Computed values

adsorbate-free Cu(100) surface, ordered monolayer of the thiol C12H23F3S (R-SH → RS* + ½ H2, R = 12,12,12-trifluorododecyl), molecular coverage 3.16 nm⁻², 1 per periodic cell
functional: rev-vdW-DF2
remark: this kind of calculation missed its lab check; without the metal adatoms that real thiolates bind; such changes were mostly too negative
change in work function on coating: -0.72 eV